With r²SCAN+U shifted to the HSE06 gap, we obtain for Fe1 O11 P4 [#2] an E_onset (direct absorption, α = 1/μm) of 5.91 eV, a theoretical E_onset − E_g of 1.96 eV, an E_onset (direct absorption, α = 10/μm) of 7.57 eV, a direct absorption coefficient at 589 nm of 0.00 per μm and a theoretical maximum power conversion efficiency of a 0.5 μm thick solar cell from direct absorption of 0.0 %.